{"compound": "Ir2 Sb2 Sc1 Ta1", "space_group": "Pmn21, #31", "method": "DFT (r2SCAN)", "hydrostatic pressure coefficient of the energy gap [meV/GPa]": -3.1, "calculated band gap volume deformation potential [eV]": 0.50, "calculated dE_g^dir/d ln V [eV]": -0.05, "incompressibility K [GPa]": 162}
{"compound": "As1 Br1 Cd3 I2", "space_group": "Pm, #6", "method": "r²SCAN+rVV10", "average volume per atom [Å³/atom]": 35.8}
{"compound": "Ba2MgGa", "space_group": "Cmcm", "method": "DFT (r2SCAN)", "site-projected magnetic moment of Ba [μB]": 0.08, "site-projected magnetic moment of Ga [μB]": -0.04}
{"compound": "Ag1 Pt2 Zr2", "space_group": "P4/mbm, #127", "method": "DFT (r2SCAN)", "unscreened free-electron (Drude) plasma energy [eV]": 4.12, "unscreened plasma energy (minimum over polarisation directions) [eV]": 3.92, "lowest plasmon excitation energy [eV]": 10.74, "opaque-surface solar absorptance α_sol [%]": 44, "luminous transmittance of a 10 nm thick film [%]": 29, "hyperbolic bandwidth [eV]": 0.00}
{"compound": "Ta3 Zn1", "space_group": "P4/mmm, #123", "method": "DFT (r2SCAN)", "mean Bader atomic volume of tantalum [Å3]": 17.4, "mean Bader atomic volume of zinc [Å3]": 15.6}
{"compound": "Al1 Cu1 Mg1", "space_group": "Amm2, #38", "method": "DFT (r2SCAN)", "small-sphere absorption in water over the 400–700 nm range [μm²/μm³]": 9.7, "small-sphere absorption in water over the 700–1350 nm range [μm²/μm³]": 2.7}
{"compound": "B2 Cr1 Fe3", "space_group": "Fmm2, #42", "method": "DFT (r2SCAN)", "mean Bader atomic volume of chromium [Å3]": 9.1, "mean Bader atomic volume of iron [Å3]": 9.9, "mean Bader atomic volume of boron [Å3]": 8.1}
{"compound": "Cr2 F12 Mg1", "space_group": "P-1, #2", "method": "r²SCAN+U+rVV10", "electron effective mass m* along a direction tilted 11° from the reciprocal axis b* [mₑ]": 6.2, "electron m* at 11° relative to the a axis [mₑ]": 9.4}